First-principles data

We ran r2SCAN+rVV10 on the (110) facet of Ga2SnTe in I-42d, #122 (terminated by a half-occupied layer of Ga2SnTe over Ga2SnTe and Ga2SnTe, from the bulk band edges) and found that its valence band maximum below the vacuum level is 4.7 eV.